Computed values

We ran r2SCAN+rVV10 with HSE06 band edges on Co on the Ta site (Co(Ta)) in Rb2CuTaSe4 [Fddd] (remark: further charges may be stable) and found that its transition level above valence band (+1/0) is 0.22 eV, its transition level below conduction band (+1/0) is 2.69 eV, its transition level above valence band (0/-1) is 1.31 eV, its transition level below conduction band (0/-1) is 1.60 eV, its transition level above valence band (-1/-2) is 2.31 eV and its transition level below conduction band (-1/-2) is 0.60 eV.
We ran DFT-HSE06 on Cu on the Mg site (Cu(Mg)) in Sr2MgH6 [P-3m1] (remark: further charges may be stable) and found that its transition level above valence band (+3/+2) is 0.60 eV, its transition level below conduction band (+3/+2) is 3.12 eV, its transition level above valence band (+2/+1) is 0.82 eV, its transition level below conduction band (+2/+1) is 2.90 eV, its transition level above valence band (+1/-1) is 1.98 eV and its transition level below conduction band (+1/-1) is 1.74 eV.
When Bi4InTe7 [P-3m1] is calculated with r2SCAN+rVV10, the energy of formation is -0.3 eV/atom.
We ran r2SCAN with HSE06 band edges on Na vacancy in Na8Ga2O7 [P21/c] (site 4e at 0.16 0.5 0.48) (remark: further charges may be stable) and found that its transition level above valence band (0/-1) is 1.64 eV and its transition level below conduction band (0/-1) is 2.34 eV.
Experimentally, Cu2P2O7 (C2/c) has a density of 4.15 g/cm³. When α-copper pyrophosphate [C2/c] is calculated with DFT-r2SCAN, the energy above hull is 0.0 meV/atom, the cohesive energy is 4.94 eV/atom and the density is 4.06 g/cm³.
When the (0001) facet of SrHgSn [P6_3mc] (Sr termination above Sn) is calculated with DFT-r2SCAN, the work function is 2.4 eV.
When a pair made of Si on the Hf site and La on the Hf site (Si(Hf)–La(Hf)) in baddeleyite-type hafnium oxide is calculated with DFT-HSE06, the binding energy (positive if they attract) (La_Hf(0) + Si_Hf(0) → La_Hf–Si_Hf(0)) is 1.31 eV and the binding energy (positive if they attract) (La_Hf(-1) + Si_Hf(0) → La_Hf–Si_Hf(-1)) is 0.81 eV.
We ran r2SCAN with HSE06 band edges on N on the O site (N(O)) in tetragonal yttrium phosphate and found that its unpaired electrons (charge +1) is 2, its unpaired electrons (charge 0) is 1 and its unpaired electrons (charge -1) is 0.00.
When the (010) surface of BaRhIn2 [Cmcm] (ending in Ba over 2 In) is calculated with DFT-r2SCAN, the work function is 2.0 eV.
When the Hf self-interstitial (Hf(i)) in Hf3O3N2 [Cm] is calculated with DFT-HSE06, the transition level above valence band (+1/0) is 3.40 eV, the transition level below conduction band (+1/0) is 1.15 eV, the transition level above valence band (0/-1) is 3.97 eV, the transition level below conduction band (0/-1) is 0.58 eV, the transition level above valence band (-1/-2) is 4.06 eV and the transition level below conduction band (-1/-2) is 0.49 eV.
When Al on the Sn site (Al(Sn)) in Cu6SnWSe8 [F-43m] (under the most favorable growth conditions for the defect) is calculated with r2SCAN with HSE06 band edges, the formation energy with Fermi level in mid gap is -0.12 eV.
We ran DFT-r2SCAN on Ta4N5 [I4/m] and found that its states at Fermi level with spin-orbit coupling is 0.16 per eV per atom and its cohesive energy with spin-orbit coupling is 7.26 eV/atom.
We ran r2SCAN with HSE06 band edges on Ti vacancy in Ba2HfTiO6 [P4mm] (remark: further charges may be stable) and found that its transition level above valence band (+2/+1) is 0.30 eV, its transition level below conduction band (+2/+1) is 3.75 eV, its transition level above valence band (+1/0) is 0.92 eV, its transition level below conduction band (+1/0) is 3.14 eV, its transition level above valence band (0/-4) is 1.30 eV and its transition level below conduction band (0/-4) is 2.75 eV.
We ran DD-RSH-CAM on Al on the Mg site (Al(Mg)) in AgMgGaSe3 [Cm] and found that its transition level above valence band (+1/0) is 1.83 eV and its transition level below conduction band (+1/0) is 0.03 eV.
When the (001) facet of AuSbTe [C2/c] (Te termination above Au) is calculated with r2SCAN+rVV10, the outer atoms move out from slab middle (Te) is 0.24 Å.
We ran DFT-r2SCAN on a neutral Ti vacancy (V(Ti)) in Ti2InN [P6_3/mmc] (Ti-rich conditions) and found that its defect formation energy is 2.5 eV.